{"compound": "triclinic C26H8I2F14N2O4", "space_group": "P-1, no. 2", "method": "optB88-vdW", "remark": "doubtful", "orientationally averaged effective hole mass (harmonic average) [m₀]": 4.821}
{"compound": "C6H14P4O4Te2", "space_group": "P-1", "system": "+1.2% biaxial strain in the (001) plane", "method": "r²SCAN+D3(BJ)", "orientationally averaged effective hole mass (harmonic average) [m₀]": 2.331}
{"compound": "C6H16O14", "space_group": "P-1", "method": "rVV10", "orientationally averaged effective hole mass (harmonic average) [m₀]": 1.843}
{"compound": "spinel ZnGa2O4", "system": "+1.6% uniaxial strain along [001]", "method": "DFT (r2SCAN)", "remark": "doubtful", "orientationally averaged effective hole mass (harmonic average) [m₀]": 1.595}
{"compound": "rhombohedral As2SSe2", "space_group": "R-3m, no. 166", "system": "+2.4% uniaxial strain along [11-20]", "method": "TM", "orientationally averaged effective hole mass (harmonic average) [m₀]": 0.388}
{"compound": "rhombohedral GaBP2", "space_group": "R3m, no. 160", "method": "revTPSS", "orientationally averaged effective hole mass (harmonic average) [m₀]": 0.276}
{"compound": "alpha-UH2O4", "method": "DFT (r2SCAN)", "orientationally averaged effective hole mass (harmonic average) [m₀]": 1.785}
{"compound": "cubic Ag3TlZrS4", "space_group": "P-43m, no. 215", "system": "-0.5% biaxial strain in the (001) plane", "method": "DFT-PBEsol", "orientationally averaged effective hole mass (harmonic average) [m₀]": 0.743, "strain energy [meV per atom]": 0.335, "average in-plane stress (tensile positive) [GPa]": -0.370}
{"compound": "CsAlAsH", "space_group": "P3m1", "system": "+0.8% biaxial strain in the (0001) plane", "method": "hybrid DFT (HSE06)", "remark": "doubtful", "orientationally averaged effective hole mass (harmonic average) [m₀]": 0.386}
{"compound": "orthorhombic Cu2ZnI4", "space_group": "Fmm2, no. 42", "method": "DFT-PBEsol", "remark": "doubtful: it relaxed to a cell whose proportions differ from the given one's by over 8%", "orientationally averaged effective hole mass (harmonic average) [m₀]": 0.542}
{"compound": "hexagonal CaCdOS", "space_group": "P63mc, no. 186", "system": "+1% uniaxial strain along [0001]", "method": "SCAN", "orientationally averaged effective hole mass (harmonic average) [m₀]": 0.559}
{"compound": "rock-salt AlN", "system": "-0.75% uniaxial strain along [001]", "method": "DFT (r2SCAN)", "orientationally averaged effective hole mass (harmonic average) [m₀]": 0.620, "strain energy [meV per atom]": 0.607, "uniaxial stress (tension positive) [GPa]": -2.957}
{"compound": "SnO", "space_group": "Cmce", "system": "at 4 GPa", "method": "rev-vdW-DF2", "orientationally averaged effective hole mass (harmonic average) [m₀]": 0.902}
{"compound": "tetragonal HgMoO4", "space_group": "I41/a, no. 88", "method": "vdW-DF", "orientationally averaged effective hole mass (harmonic average) [m₀]": 2.413}
{"compound": "orthorhombic AgGaSe2", "space_group": "Ibam, no. 72", "method": "r²SCAN+D3(BJ)", "orientationally averaged effective hole mass (harmonic average) [m₀]": 0.742}
{"compound": "hexagonal LiO", "space_group": "P63/mmc, no. 194", "system": "+0.75% uniaxial strain along [1-100]", "method": "AM05", "remark": "doubtful", "orientationally averaged effective hole mass (harmonic average) [m₀]": 2.630}
{"compound": "keatite (SiO2)", "system": "+0.75% uniaxial strain along [001]", "method": "DFT (r2SCAN)", "remark": "doubtful", "orientationally averaged effective hole mass (harmonic average) [m₀]": 3.005}
{"compound": "tetragonal CsMg4Bi3", "space_group": "P4/mmm, no. 123", "method": "DFT (LDA)", "orientationally averaged effective hole mass (harmonic average) [m₀]": 0.780}
{"compound": "KNaBeGeCl6", "space_group": "R3", "method": "DFT (r2SCAN)", "remark": "doubtful", "orientationally averaged effective hole mass (harmonic average) [m₀]": 4.520}
{"compound": "tetragonal SrB2S4", "space_group": "I4/m, no. 87", "method": "rSCAN", "orientationally averaged effective hole mass (harmonic average) [m₀]": 0.960}
{"compound": "monoclinic C6HBr2N3O6", "space_group": "C2, no. 5", "system": "at 1.5 GPa", "method": "r²SCAN+D3(BJ)", "remark": "doubtful", "orientationally averaged effective hole mass (harmonic average) [m₀]": 3.269}
{"compound": "rhombohedral Sc2S2Se", "space_group": "R-3m, no. 166", "method": "r²SCAN+D3(BJ)", "orientationally averaged effective hole mass (harmonic average) [m₀]": 0.937, "Voigt–Reuss–Hill shear modulus [GPa]": 22.64, "E_VRH [GPa]": 57.27, "elastic stiffness coefficient c11 [GPa]": 120.1, "elastic stiffness coefficient c12 [GPa]": 32.06}
{"compound": "triclinic C22H12S4", "space_group": "P-1, no. 2", "system": "at 2 GPa", "method": "SCC-DFTB+LJ (tight binding)", "remark": "doubtful", "orientationally averaged effective hole mass (harmonic average) [m₀]": 3.692}
{"compound": "monoclinic Na2Pt4SeS5", "space_group": "Cm, no. 8", "method": "DFT-PBEsol", "remark": "doubtful: two programs disagree under PBEsol", "orientationally averaged effective hole mass (harmonic average) [m₀]": 0.913}